Calculated properties

Within GGA-PBEsol, Ca2AuO2Cl in R-3m is found to have a static dielectric constant of 9.1.

SrGeS2 in Pm was studied in GGA-PBEsol (remark: doubtful), where its static dielectric constant equals 25.2.

scheelite lutetium orthovanadate (-2.4% isotropic strain within the (110) plane) was studied in GGA-PBEsol, where its static dielectric constant equals 17.8.

Within GGA-PBEsol, RbK2ScCl6 in R-3 (under uniaxial strain of +1.5% in the [11-20] direction) is found to have a static dielectric constant of 6.2.

gallium nitride in R3m (under 5 GPa pressure) was studied in GGA-PBEsol, where its static dielectric constant equals 10.1. Experiment gives GaN (2H, P63mc) at ambient pressure a static permittivity of 8.9.

Within GGA-PBEsol, ilmenite-type zinc metagermanate (-1.2% isotropic strain within the (0001) plane) is found to have a static dielectric constant of 14.5.

Ca4SSe3 in Cmmm (-3.6% biaxial (001) strain at constant perpendicular cell length) was studied in r²SCAN, where its static dielectric constant equals 10.0.

LiLuC2O6 in R-3 (+2.4% uniaxial strain along [0001], other dimensions held) was studied in GGA-PBEsol, where its static dielectric constant equals 12.8.

Cs2HOCl in P2_1/m was studied in r²SCAN, where its static dielectric constant equals 7.1.

CdAl4As4S in R3m was studied in r²SCAN, where its static dielectric constant equals 10.1.

Within GGA-PBEsol, Ga3AlPAs3 in Pmm2 (+1.5% biaxial strain in the (001) plane) (remark: doubtful) is found to have a static dielectric constant of 14.3.

zinc tin phosphide in P-4m2 was studied in r²SCAN (remark: doubtful), where its static dielectric constant equals 12.9. Measurements on ZnSnP2 (sphalerite, F-43m) find a static permittivity of 10.8.

Within r²SCAN, barium yttrium oxide in Fd-3m is found to have a static dielectric constant of 14.8.

Within r²SCAN, CaSrICl3 in R3m is found to have a static dielectric constant of 7.3.

Within GGA-PBEsol, RbCdInBr6 in P312 is found to have a static dielectric constant of 7.4.

HfZr2O6 in Cm was studied in r²SCAN, where its static dielectric constant equals 21.7.